Calculations on MoNbSe4 (P-3m1, no. 164) with r2SCAN+rVV10 yield a unit-cell parameter a of 3.387 angstrom, a lattice parameter c of 25.98 angstrom, a volumetric mass density of 6.495 g/cm^3 and an average nearest-neighbor distance of 2.566 angstrom.
With EAM (force field), we obtain for Ag5Ni4 (I4/mmm) a min. optical phonon freq. at Γ (imag. as negative) of 47.80 cm⁻¹.
With LDA, we obtain for Rb2AsSiH (P2_1/m, no. 11) a V/N of 25.8 Å³/atom.
Calculations on TiP (titanium phosphide) (Fm-3m, no. 225) (lattice parameters set to ScP values) with r2SCAN yield an average nearest-neighbor distance of 2.662 angstrom and a mean distance d_avg of the 6 nearest atoms from the Ti site of 2.662 angstrom.